Compound & Theory & Remark & log10 k$_{fwd}$ (s⁻¹ per site, unit coverages) at 200 °C & log10 k$_{fwd}$ (s⁻¹ per site, unit coverages) at 300 °C & log10 k$_{fwd}$ (s⁻¹ per site, unit coverages) at 400 °C \\
\hline
Al(CH$_3$CH(CH$_2$)CH$_3$)2* + IrCl(CO)$_3$* → Al(CH$_3$CH(CH$_2$)CH$_3$)2Cl* + Ir(CO)$_3$* on the Al/Ir-terminated IrAl(110) surface & harmonic transition-state theory on r2SCAN+rVV10//rev-vdW-DF2 & the same calculation in rev-vdW-DF2 missed its lab check on barriers; only an estimate, as no saddle converged & 11.6 & 12.0 & 12.2 \\